DFT results

Within HSE, SrZn2Al5 (Immm) (remark: doubtful: it includes the strain energy of another functional's geometry) is found to have an enthalpy of formation of -0.1 eV atom⁻¹.

Neutral v_Si in PtSiSb (Pbca) (24 atoms per supercell, pure elements as reference) was studied in r²SCAN, where its formation enthalpy equals 2.2 eV.

Within HISS, a (010) film of NiYb (about 10 Å thick, with Ag for the outermost Ni) (remark: doubtful: this k-mesh is coarse for a metal) is found to have a workfunction of 3.3 eV.

A neutral Ga vacancy (site 1 of 3) in InGa3AlN5 (R3m) (40-atom cell) was studied in GGA-PBEsol, where its cell spin magnetic moment equals 1 Bohr magnetons and its maximum site-projected spin moment equals 0.502 Bohr magnetons.

Within r²SCAN, Ag8Al (I4/mmm) is found to have a V/N of 17 Å3/atom.

Pd substituting for Ag in CoAg (P-3m1) (1 in 18) was studied in r²SCAN (remark: doubtful: the cells may differ in a second way, such as a distortion that only some of them made, so their differences needn't come from the stated change), where its DOS within ~0.4 eV of E_F equals 0.618 states/eV per atom, its spin polarization P close to the Fermi level equals -58.27 %, its cell spin magnetic moment equals 33.95 Bohr magnetons and its maximum site-projected spin moment equals 2.065 Bohr magnetons.

A sheet of Bi2In3SbTe9 was studied in r²SCAN (remark: doubtful), where its electron affinity equals 5.0 eV.

Sc4Sb3S (Cmmm) was studied in LDA, where its DOS within ~0.4 eV of E_F equals 0.385 states/eV per atom.

pyroxene SrCoGe2O6 was studied in rigid-ion Morse (force field), where its lowest Γ-point phonon frequency excluding acoustic modes (imaginary reported as negative) equals 75.41 cm⁻¹.

Within HSE, Hf_Al (site 1 of 2) in D022 niobium trialuminide (1 out of 27) is found to have a DOS within ~0.4 eV of E_F of 0.128 states/eV per atom.

Within vdW-DF, the (100) surface of BaCaCdPAs (Cmc2_1) (slab thickness = 8.7 Å) is found to have an ionisation energy of 3.5 eV.

Within HSE, the (111) surface of Mg6Si2N (Fm-3m) (slab thickness = 14.6 Å) is found to have a DOS within ~0.2 eV of E_F of 0.188 states/eV per atom.

The (11-20) surface of Cs3RbNa2As2 (P3m1) (10.8 Å film) was studied in WC, where its ionisation energy equals 1.7 eV.

Nb2RuPd5 (Pbam) was studied in r2SCAN-L, where its DOS within ~0.4 eV of E_F equals 0.671 states/eV per atom.

The (11-20) surface of RbMgIrCl6 (P312) (slab thickness = 12.5 Å) was studied in HSE, where its theoretical E_gap equals 2.5 eV.

Within LDA, Ti3C2As (P63/mmc) is found to have a DOS within ~0.4 eV of E_F of 0.439 states/eV per atom.

HfPtNi4 (F-43m) was studied in GGA-PBEsol, where its DOS within ~0.4 eV of E_F equals 1.156 states/eV per atom.

Within r²SCAN, a neutral Al vacancy (site 2 of 3) in GaAlAs2 (P3m1) (48-atom cell, from the pure elements) (remark: doubtful) is found to have a formation enthalpy of 4.2 eV.

Within GGA-PBEsol, the (010) surface of ZrMnP (Pnma) (slab thickness = 7.2 Å) is found to have a DOS within ~0.2 eV of E_F of 0.666 states/eV per atom, a spin polarization P close to the Fermi level of -4.76 % and a maximum site-projected spin moment of 2.941 Bohr magnetons.

The (101) surface of Ru2Al3 (I4/mmm) (6.0 Å film) was studied in PET-MAD-S 1.6 (machine-learned potential), where its surface formation energy equals 2.7 J/m2.

Within r2SCAN+rVV10, Nb substituting for Ta in Ta2Pt3S2Se8 (P-1) (1 in 4) (remark: doubtful: it includes the strain energy of another functional's geometry) is found to have a substitutional energy of -0.2 eV.

Within PBEsol+DMFT, TiAl4 (I4/m) is found to have a theoretical E_gap of 0.0 eV.

The (100) surface of thallium gallium diselenide (TlGaSe2) (I4/mcm) (slab thickness = 15.9 Å) was studied in MS1, where its theoretical minimum vertical band gap equals 0.852 eV.

Within r²SCAN, the (010) surface of TaFeGe (Pnma) (slab thickness = 7.6 Å) (remark: doubtful: it includes the strain energy of another functional's geometry) is found to have a surface formation energy of 1.9 J/m2.